DFT results

r²SCAN predicts that trigonal Mg2Ti3 [P-3m1, no. 164] has a D_calc of 3.33 g/cm^3, an energy relative to competing phases of 88 meV per atom, a cohesive energy of 3.41 eV atom⁻¹ and a total density of states (TDOS) at E_F of 0.76 per eV per atom.
r2SCAN+rVV10 predicts that monoclinic Zr2MoO7 [P2_1, no. 4] has a D_calc of 4.88 g/cm^3, an energy relative to competing phases of 144 meV per atom and a cohesive energy of 6.77 eV atom⁻¹.
r²SCAN predicts that monoclinic BaAlSn3 [C2/m, no. 12] has a D_calc of 5.50 g/cm^3, an energy relative to competing phases of 35 meV per atom, a cohesive energy of 3.46 eV atom⁻¹ and a total density of states (TDOS) at E_F of 0.08 per eV per atom.
r2SCAN+rVV10 predicts that monoclinic CdMoTe2 [Cm, no. 8] has a D_calc of 6.35 g/cm^3, an energy relative to competing phases of 24 meV per atom, a cohesive energy of 3.45 eV atom⁻¹ and a total density of states (TDOS) at E_F of 0.21 per eV per atom.
r²SCAN predicts that tetragonal Fe4Co8Al3P [P4/mmm, no. 123] has a D_calc of 7.43 g/cm^3, an energy relative to competing phases of 43 meV per atom, a cohesive energy of 4.76 eV atom⁻¹ and a total density of states (TDOS) at E_F of 0.17 per eV per atom.
r2SCAN+U+rVV10 gives triclinic Mn3Si4O12 [P-1, no. 2] a D_calc of 3.44 g/cm^3 and an energy relative to competing phases of 35 meV per atom.
r²SCAN predicts that MnP-type PdGe has a D_calc of 9.21 g/cm^3, an energy relative to competing phases of -27 meV per atom, a cohesive energy of 4.41 eV atom⁻¹ and a total density of states (TDOS) at E_F of 0.25 per eV per atom.
As measured, VOF (rutile, P42/mnm) has a density of 4.46 g/cm³ (directly observed density). r2SCAN+U gives monoclinic VOF [P2_1/c, no. 14] a D_calc of 4.31 g/cm^3 and an energy relative to competing phases of 17 meV per atom.
r²SCAN predicts that rhombohedral MoAl4C3 [R3m, no. 160] has a D_calc of 4.07 g/cm^3, an energy relative to competing phases of 122 meV per atom, a cohesive energy of 5.47 eV atom⁻¹ and a total density of states (TDOS) at E_F of 0.03 per eV per atom.
r²SCAN gives monoclinic CoGa6O [P2_1/c, no. 14] a D_calc of 6.32 g/cm^3, an energy relative to competing phases of 77 meV per atom, a cohesive energy of 3.53 eV atom⁻¹ and a total density of states (TDOS) at E_F of 0.17 per eV per atom.
r²SCAN gives tetragonal ZrTiCr2Ge2 [P4/nmm, no. 129] a D_calc of 6.58 g/cm^3, an energy relative to competing phases of 40 meV per atom, a cohesive energy of 4.69 eV atom⁻¹ and a total density of states (TDOS) at E_F of 0.47 per eV per atom.
r²SCAN gives monoclinic In6B [Cm, no. 8] a D_calc of 6.47 g/cm^3, a cohesive energy of 2.87 eV atom⁻¹ and a total density of states (TDOS) at E_F of 0.25 per eV per atom.
r2SCAN+rVV10 predicts that triclinic Cu5InSe4 [P1, no. 1] has a D_calc of 6.32 g/cm^3, an energy relative to competing phases of 74 meV per atom, a cohesive energy of 3.64 eV atom⁻¹ and a total density of states (TDOS) at E_F of 0.02 per eV per atom.
r2SCAN+rVV10 predicts that trigonal CoC [P3m1, no. 156] has a D_calc of 6.24 g/cm^3, an energy relative to competing phases of 67 meV per atom, a cohesive energy of 6.28 eV atom⁻¹ and a total density of states (TDOS) at E_F of 0.36 per eV per atom.
r²SCAN predicts that monoclinic TaNbSi2N6 [C2/c, no. 15] has a D_calc of 5.93 g/cm^3 and an energy relative to competing phases of 95 meV per atom.
r2SCAN+rVV10 predicts that monoclinic Rb12GaGe4VS18 [Cm, no. 8] has a D_calc of 3.11 g/cm^3, an energy relative to competing phases of 19 meV per atom and a cohesive energy of 3.67 eV atom⁻¹.
r2SCAN+U gives triclinic CoGa2O5 [P-1, no. 2] a D_calc of 5.37 g/cm^3 and an energy relative to competing phases of 60 meV per atom.
r2SCAN+rVV10 predicts that triclinic PtSnO [P-1, no. 2] has a D_calc of 12.08 g/cm^3, an energy relative to competing phases of 69 meV per atom, a cohesive energy of 5.29 eV atom⁻¹ and a total density of states (TDOS) at E_F of 0.17 per eV per atom.
r2SCAN+rVV10 predicts that orthorhombic Zn2GaSbN4 [Pna2_1, no. 33] has a D_calc of 6.37 g/cm^3.
r²SCAN gives monoclinic Ag2ScAlO4 [P2/m, no. 10] a D_calc of 5.91 g/cm^3, an energy relative to competing phases of 48 meV per atom and a cohesive energy of 5.38 eV atom⁻¹.
r2SCAN+U gives Cu3FeRh4O9 [Cmc21] a D_calc of 6.84 g/cm^3 and an energy relative to competing phases of 30 meV per atom.
r2SCAN+rVV10 predicts that trigonal Al23Sn12BAs23N [P3, no. 143] (spin polarization neglected) has a D_calc of 4.29 g/cm^3, a cohesive energy of 3.86 eV atom⁻¹ and a total density of states (TDOS) at E_F of 0.039 per eV per atom.
r2SCAN+rVV10 gives orthorhombic MgBeS2 [Pna2_1, no. 33] a D_calc of 2.24 g/cm^3, an energy relative to competing phases of 68 meV per atom and a cohesive energy of 4.36 eV atom⁻¹.
r²SCAN predicts that trigonal CuZr2MoN4 [P321, no. 150] has a D_calc of 6.44 g/cm^3, an energy relative to competing phases of 217 meV per atom, a cohesive energy of 6.01 eV atom⁻¹ and a total density of states (TDOS) at E_F of 0.22 per eV per atom.